First-principles data

Formula  Case  Theory  Remark  Result
bare W(110) surface  HfCl4 adsorbed on a full inhibitor layer of tris(dimethylamino)(methyl)silane (bound by SiMe(NMe2)3 → SiC5H15N2* + C2H6N*; 1.3 per nm²), less one molecule per cell,, simulation cell cross-section 1.48 nm²  transition-state theory on rev-vdW-DF2//r2SCAN+rVV10  not checked against measurements; with estimated vibrations  Arrhenius activation energy of molecular desorption at 250 °C 2.80 eV; common logarithm of k_des in s⁻¹ for the molecularly adsorbed species leaving intact at 150 °C -15.1; common logarithm of k_des in s⁻¹ for the molecularly adsorbed species leaving intact at 250 °C -8.7; common logarithm of k_des in s⁻¹ for the molecularly adsorbed species leaving intact at 350 °C -4.4
single-silanol-terminated (101) surface of α-cristobalite SiO2 with a hydroxyl density of 4.9 nm⁻²  etch step (*O)2SiF2 + H2S(g) → (*O)SiF2(SH) + *OH (H2S breaking the Si-O back bond; once the site has reacted with 1 HF), supercell cross-section 1.63 nm²  r2SCAN+rVV10  -  Si-S distance at the transition state (a bond that the reaction forms) 2.28 Å; O-H distance at the transition state (a bond that the reaction forms) 1.32 Å; sulfur–hydrogen separation in the transition state for the bond that breaks 1.56 angstrom; silicon–oxygen separation in the transition state for the bond that breaks 1.83 angstrom; lower bound on the wavenumber of the unstable (imaginary) mode at the TS 973 cm⁻¹
2H-WS2 (P63/mmc) substitutionally doped with tantalum to 3.7×10²⁰ cm⁻³ (2% of the tungsten sites)  layered bulk crystal, periodic neutral dopants, pristine r2SCAN+rVV10 cell, no SOC  r2SCAN on r2SCAN+rVV10 geometries  not checked against measurements  Fermi energy below the valence band edge for jellium doping of the pure host to the same hole density 0.268 eV
β-Si3N4(0001) with mixed NH2 (6.0 per nm²) and NH (6.0 per nm²) termination  reaction N-Zr(C5H5)(NMe2)2* + NH3 → N-Zr(C5H5)(NH2)(NMe2)* + HNMe2 (co-reactant's ligand exchange; following N-H* + ZrCp(NMe2)3 → N-Zr(C5H5)(NMe2)2* + HNMe2; the grafted Zr is bonded to one NH of the surface), periodic surface cell, 1.50 nm²  r2SCAN+rVV10  -  transition-state interatomic distance of the H–N bond made in the reaction 1.28 angstrom; transition-state interatomic distance of the Zr–N bond made in the reaction 2.35 angstrom; R(N-H) in the transition-state geometry, bond broken 1.30 angstrom; R(Zr-N) in the transition-state geometry, bond broken 2.36 angstrom; νi(TS), lower bound 1172 cm⁻¹
atomic N on the Al-terminated θ-CuAl2(001) surface  lowest-energy site at a coverage of 1.4 N/nm²  BEEF-vdW on rescaled rev-vdW-DF2 geometries  the same calculation in rev-vdW-DF2 missed its lab check on pure metals  energy of adsorption per nitrogen atom from NH3 gas with 3/2 H2 gas given off (negative for an exothermic process) -0.50 eV
gaseous Cu(acac)(NH3)  name: (acetylacetonato)(ammine)copper  ωB97M-V//ωB97X-D3(BJ)  not checked against measurements; the double hybrid and the other functionals disagree  ionisation energy (vertical) 7.03 eV; adiabatic IP 6.58 eV
gaseous MoCp(CO)2⁺  triplet, cation of: dicarbonyl(cyclopentadienyl)molybdenum  B2GP-PLYP-D3(BJ)//ωB97X-D3(BJ)  the singlet is spin-contaminated, so the true gap may differ much; a ground state's spin is unsure  relative electronic energy of the singlet (triplet = 0) 0.04 eV
migration of the H atom deeper into Mo at its (110) surface  the most weakly bound atom of an adsorbed layer of 14.3 H atoms/nm² (8 per cell), with the others left on the surface, from its most stable site on the surface to that up to 2.15 Å deep, no tunneling  BEEF-vdW + harmonic transition-state theory on rescaled rev-vdW-DF2 geometries and vibrations  not checked against measurements; rough, as the saddle is mainly a motion of other atoms; the saddle leads to a state with another adatom moved  decimal logarithm of the rate constant k in reciprocal seconds at 200 °C 0.5; decimal logarithm of the rate constant k in reciprocal seconds at 300 °C 2.7; decimal logarithm of the rate constant k in reciprocal seconds at 400 °C 4.2
one Sn atom on free-standing pristine hexagonal bilayer SiO2  -  HSE06+rVV10 on r2SCAN+rVV10 geometries  the same calculation in r2SCAN+rVV10 missed its lab check  depth of the deepest binding site below the free-atom energy (positive if bound) 0.28 eV; energy at the top of the pass-through barrier, relative to the atom far from the sheet 1.43 eV
gaseous SiBr2I2  name: dibromodiiodosilane  B2GP-PLYP-D3(BJ)//ωB97X-D3(BJ)  -  ionisation energy (vertical) 9.49 eV
W(001)/orthorhombic Hf0.5Zr0.5O2/W(001) stack  Hf atom (bonded to 6 O at 2.07 to 2.21 Å and 1 W at 3.67 Å; 2.5 Å into the orthorhombic Hf0.5Zr0.5O2 from the electrode's outer plane that the polarization points towards) in a stack  r2SCAN ΔSCF  atoms' shifts narrowly missed their lab check; one small model of the interface; a final state screened by an electron from the metal, up to 1 eV under the poorly screened one; the oxide's binding energies are probably too high  Hf 4f binding energy relative to gas-phase HfF4 (solid referenced to the Fermi level, gas to the vacuum level) -8.73 eV
the gas-phase ion-pair formation e⁻ + CH2BrI → CHBrI⁺ + H⁻ + e⁻  -  PBE0-D3(BJ)//ωB97X-D3(BJ)  not checked against measurements  thermochemical onset at 0 K 11.32 eV
Si4O5N2 with an amorphous structure  reaction Si-N + H2O → Si-OH + H-N of one molecule with one Si-N bond, attack at Si bearing 2 O and 2 N, one 1.73 Å bond chosen as representative, leaving N attached to 3 Si with its other bonds 131° and 131° from it  r2SCAN+rVV10  a learned potential made the glass; rough, as the saddle's unstable mode wasn't resolved; the attacked bond doesn't fully break; a higher saddle may lie on the way  ΔE_ZPE at the TS (vs. free gas + empty glass) 0.06 eV
substitutional Cl at the O site in a-InGaZnO with In:Ga:Zn = 4:2:3  on a threefold O site with In neighbors at 2.10, 2.11 and 2.18 Å in the pristine host, Fermi energy at the conduction band edge, with respect to ½Cl2 and ½O2  DD-PBE0  a learned potential made the glass; not checked against measurements; one site in one model; may include the glass's own relaxation; includes a lasting rearrangement of the glass  energy required to form the defect in charge state -1 3.17 eV
wurtzite BeO  F_i defect, -1 charge state, excluding phonon scattering by free carriers, isotropic average  r2SCAN + T-matrix and Boltzmann transport  this method missed its lab check on dopants that give free carriers; the defect's scattering is probably a little low  phononic thermal conductivity at room temperature with 1 × 10¹⁷ defects per cubic centimeter 353 W/(m K); phonon thermal conductivity at room temperature and a defect density of 1 × 10¹⁸ cm⁻³ 346 W/(m K); κ_lat(300 K) at a defect concentration of 1×10¹⁹ cm⁻³ 291 W/(m K); lattice thermal conductivity κL (300 K, 1e20 defects/cm³) 141 W/(m K); κL at room temperature with 1 × 10²¹ defects/cm³ 44.2 W/(m K)
reaction Ir(C2H4)2(Cp)* → Ir(C2H4)2* + (Cp)* on Ir(111)  -  harmonic transition-state theory on RPBE//rev-vdW-DF2  the path may rise further; only an estimate, as no saddle converged  log10 of the backward rate constant in site⁻¹ s⁻¹ at 300 °C and unit coverages -8.6; log₁₀ of the surface reaction probability per collision from the gas phase at 300 °C -14.2